Computed values

r2SCAN+rVV10 run on Mn-Co-Al compound Mn₂CoAl (F-43m, no. 216), Ga dopant on a Co site (GaCo), 1/8 substitution (remark: doubtful: the run may have ended in a false, metastable or unconverged electronic or spin state) finished: net spin moment of the cell = 68 μB, largest spin moment on one atom = 3.840 μB
SOGGA run on beryllium lanthanum lutetium sulfide (BeLa₃LuS₇) (P6₃, no. 173), Br dopant on a S site (BrS) (site 1 of 3), 1/14 substitution (remark: doubtful) finished: net spin moment of the cell = 0.498 μB, largest spin moment on one atom = 0.139 μB
r2SCAN meta-GGA run on Cd1 Cr1 I1 O6 (P312, no. 149), neutral vacancy on the O sublattice (VO), 27-atom simulation cell (remark: not the ground state) finished: net spin moment of the cell = 9 μB, largest spin moment on one atom = 2.467 μB
MS0 run on Ti-Co-Pt-Al compound TiCoPtAl (R3m, no. 160), Au dopant on a Pt site (AuPt), 1/8 substitution (remark: doubtful) finished: net spin moment of the cell = 0.432 μB, largest spin moment on one atom = 1.655 μB
r2SCAN meta-GGA run on vesignieite (BaH₂Cu₃V₂O₁₀) (C2/m, no. 12), S dopant on an O site (S_O) (site 1 of 4), 1/20 substitution (remark: not the ground state; doubtful: two programs disagree under PBEsol) finished: net spin moment of the cell = 6 μB, largest spin moment on one atom = 0.723 μB
DSH run on K2MgC2O6 (R-3m), Al substituting for C, 1 in 8 (remark: doubtful) finished: net spin moment of the cell = 1 μB
HISS run on Ti4Cr2C3N3 (P3m1), Cl substituting for C (site 3 of 3), 1 in 12 (remark: doubtful: the cells may be in different spin or electronic states, so their differences needn't come from the stated change) finished: net spin moment of the cell = 18.58 μB
r2SCAN meta-GGA run on stannite-type Cu₂HgGeS₄, Na dopant on a Ge site (NaGe), 1/4 substitution (remark: doubtful: the moment doesn't fit the electron count, so bands are partly filled on this k-mesh) finished: net spin moment of the cell = 1.593 μB, largest spin moment on one atom = 0.096 μB
MS-B86bl run on Ba1 O6 Ru1 Sb1 (P312, no. 149), neutral H interstitial (Hᵢ), 27-atom simulation cell finished: net spin moment of the cell = 8 μB, largest spin moment on one atom = 1.916 μB
mTASK run on β′-molybdic anhydride (P2₁/c, no. 14), Hf dopant on a Mo site (HfMo) (site 2 of 2), 1/8 substitution finished: net spin moment of the cell = 1.999 μB, largest spin moment on one atom = 0.758 μB
DFT (PBEsol) run on Li9NS3 (Pm-3m), Cd substituting for Li (8-fold site), 1 in 36 finished: net spin moment of the cell = 1 μB, largest spin moment on one atom = 0.100 μB
DFT (PBEsol) run on rutile TiO2 (P42/mnm), Co substituting for Ti, 1 in 16 finished: net spin moment of the cell = 1 μB, largest spin moment on one atom = 0.685 μB
DFT (PBEsol) run on YHBrI, neutral H vacancy in a sheet, 36-atom cell finished: net spin moment of the cell = 1 μB
r2SCAN meta-GGA run on As2 Ga3 N1 (Pmm2, no. 25), neutral vacancy on the As sublattice (VAs) (site 1 of 3), 24-atom simulation cell (remark: doubtful) finished: net spin moment of the cell = 0.331 μB, largest spin moment on one atom = 0.038 μB
PBEsol+SOC run on Hf1 S4 Se4 Zr3 (P3, no. 143), Sb dopant on a S site (SbS) (next to 1 Hf and 2 Zr), 1/12 substitution (remark: doubtful) finished: net spin moment of the cell = 0.445 μB, largest spin moment on one atom = 0.064 μB, largest orbital moment on one atom, in size = 0.011 μB
BLYP+U run on calcium magnesium oxide (Ca₃MgO₄) (Pmmm, no. 47), Li dopant on a Mg site (LiMg), 1/4 substitution (remark: doubtful) finished: net spin moment of the cell = 0.465 μB, largest spin moment on one atom = 0.035 μB
WC run on F1 Na1 Ni1 O4 S1 (C2/c, no. 15), Li dopant on a Na site (LiNa), 1/4 substitution (remark: not the ground state) finished: net spin moment of the cell = 8 μB, largest spin moment on one atom = 1.655 μB
AM05 run on Mn₃O₄ (manganomanganic oxide) (I4₁/a, no. 88), neutral vacancy on the Mn sublattice (VMn) (site 2 of 2), 28-atom simulation cell finished: net spin moment of the cell = 5 μB, largest spin moment on one atom = 4.308 μB
r2SCANh run on ZrPtS3Se (P3m1), Cl substituting for S (site 3 of 3), 1 in 12 (remark: doubtful) finished: net spin moment of the cell = 0.500 μB, largest spin moment on one atom = 0.083 μB
DFT (PBEsol) run on Cd2 Mg1 Se1 Te2 (P3m1, no. 156), neutral H interstitial (Hᵢ), 36-atom simulation cell (remark: doubtful: the moment doesn't fit the electron count, so bands are partly filled on this k-mesh) finished: net spin moment of the cell = 0.778 μB, largest spin moment on one atom = 0.059 μB
DFT (PBEsol) run on Zr3GeO8 (I-42m), Au substituting for Zr (8-fold site), 1 in 6 (remark: doubtful: the cell isn't fully relaxed) finished: net spin moment of the cell = 0.833 μB, largest spin moment on one atom = 0.287 μB
SOGGA run on IrNi7 (Fm-3m), In substituting for Ir, 1 in 4 (remark: doubtful) finished: net spin moment of the cell = 18.74 μB
DFT (PBEsol) run on copper iron iodide (CuFeI₄) (C2, no. 5), neutral vacancy on the I sublattice (VI) (site 2 of 2), 36-atom simulation cell (remark: doubtful) finished: net spin moment of the cell = 0.394 μB, largest spin moment on one atom = 3.428 μB
DFT (PBEsol) run on cubic pyrochlore calcium pyrotantalate, Sb dopant on a Ca site (SbCa), 1/8 substitution finished: net spin moment of the cell = 0.999 μB, largest spin moment on one atom = 0.082 μB